First-principles data

r2SCAN predicts that K2Cd3GeP4 [Cm] has a formation energy of -0.33 eV/atom.
r2SCAN predicts that Ni3CoSi4 [Pm, no. 6] has a formation energy of -0.47 eV/atom.
r2SCAN predicts that NaCeMo2O8 [I-4] has a formation energy of -2.61 eV/atom.
r2SCAN predicts that RhHo2Ge2 [C2/m, no. 12] has a formation energy of -1.04 eV/atom.
HSE06 predicts that V3YO9 [C2/c, no. 15] has a formation energy of -2.73 eV/atom.
r2SCAN gives Cr5CsS8 [C2/m, no. 12] a formation energy of -1.15 eV/atom.
r²SCAN+rVV10 predicts that SnDy5Se4 [I4/m, no. 87] has a formation energy of -1.85 eV/atom.
r2SCAN predicts that potassium bismuth tungstate [C2/c, no. 15] has a formation energy of -2.19 eV/atom.
r2SCAN predicts that Ga4SnSb2Te [I-4] has a formation energy of -0.21 eV/atom.
r2SCAN predicts that barium orthogermanate [Pnma, no. 62] has a formation energy of -2.72 eV/atom.
r²SCAN+rVV10 gives ordered ZnSnSb1.5As0.5 [C2, no. 5] a formation energy of -0.11 eV/atom.
r2SCAN predicts that Ga2Co [P4/mmm, no. 123] has a formation energy of -0.20 eV/atom.
Measurements on Pb3(AsO4)2 (phase not stated) find a formation enthalpy of -1780.2 kJ/mol, or -1.4193 eV/atom (single crystal, 298.15 K). r2SCAN gives lead(II) arsenate [R-3m, no. 166] a formation energy of -1.43 eV/atom.
In experiments on BeAl2O4 (Pnma), the formation enthalpy is -2301.2 kJ/mol (orthorhombic, 298 K). r2SCAN gives BeAl2O4 [Pnma] a formation energy of -3.24 eV/atom.
HSE06 predicts that AgTi2(PO4)3 [R-3c] (no spin) has a formation energy of -2.51 eV/atom.
HSE06 gives Sr16Cu7FeO28 [P1] a formation energy of -2.01 eV/atom.
r2SCAN predicts that ordered Ba0.5Sr0.5O [R-3m, no. 166] has a formation energy of -2.85 eV/atom.
r²SCAN+rVV10 predicts that ZnBiRbTe3 [Cmcm, no. 63] has a formation energy of -0.66 eV/atom.
r2SCAN gives MoTiZr [Imma, no. 74] a formation energy of -0.07 eV/atom.
r2SCAN gives ReHf15O32 [P1, no. 1] a formation energy of -3.62 eV/atom.
r2SCAN predicts that GaFeTeO6 [P-31c, no. 163] has a formation energy of -1.47 eV/atom.
r²SCAN+rVV10 predicts that InSc2Se [P4/nmm, no. 129] has a formation energy of -1.03 eV/atom.
r²SCAN+rVV10 gives PtCa2N2 [I4/mmm, no. 139] a formation energy of -0.90 eV/atom.
r²SCAN+rVV10 gives TmCl2F [Immm, no. 71] a formation energy of -3.30 eV/atom.
r2SCAN gives Y8B31C [Imm2, no. 44] (spin polarisation off) a formation energy of -0.64 eV/atom.
r2SCAN gives Cu2GeSeS2 [Imm2, no. 44] a formation energy of -0.39 eV/atom.
r2SCAN gives Ga2Ir [Fm-3m, no. 225] a formation energy of -0.43 eV/atom.
r2SCAN predicts that La5Ga2Sb2 [Cmce] has a formation energy of -1.00 eV/atom.
r2SCAN gives Zn5SeS4 [I-4m2] a formation energy of -0.95 eV/atom.
r²SCAN+rVV10 gives orthorhombic potassium magnesium chloride a formation energy of -2.28 eV/atom.
r²SCAN+rVV10 gives ordered HgSe0.25S0.75 [Pmn2_1, no. 31] a formation energy of -0.20 eV/atom.
r2SCAN predicts that ThCu2Cs2S4 [C2/m, no. 12] has a formation energy of -1.43 eV/atom.